Simulation summary

When KBiSe2(0001) surface (R-3m) (top layer half a layer of K, then Se, from the bulk band edges) is calculated with r²SCAN+rVV10, the ionization energy is 2.22 eV. We ran DFT-r2SCAN on the (111) surface of GaAl2N3 (Cm) (ending in Ga2AlN3 over Al3N3, from the bulk band edges) and found that its ionization energy is 6.12 eV.